rearrangement of Hf(NH)F4* into Hf(HF)NF3* on the Hf/N termination of HfN(100) by RPBE//rev-vdW-DF2 (remark: this method puts whole depositions too far uphill) → reaction energy with each species adsorbed separately 2.72 eV
the reaction ZrBr4* + SiI3* → ZrBr3* + SiBrI3* on Si-terminated ZrSi2(021) (axes c < a < b) by optB88-vdW//rev-vdW-DF2 (remark: this method puts whole depositions too far uphill; an adsorbed state has a lower form, perhaps behind a barrier) → reaction energy with each species adsorbed separately 0.84 eV
pristine Ni(111) surface, etch step XeF2(g) → F (on 3 Ni) + XeF (on 2 Ni) (XeF2 breaking its Xe-F bond), 0.83 nm² supercell by r2SCAN+rVV10 (remark: not checked against measurements) → reaction energy relative to the separated reactants -2.68 eV
the reaction Rh(MeCp)* + H* → Rh* + MeCpH* on Rh(100), MeCpH: 1-methylcyclopentadiene by optB88-vdW//rev-vdW-DF2 (remark: this method puts whole depositions too far uphill; a ligand is bound by another atom than usual; an adsorbate's ring lies on the surface, and has nearly left its metal) → reaction energy with each species adsorbed separately 0.50 eV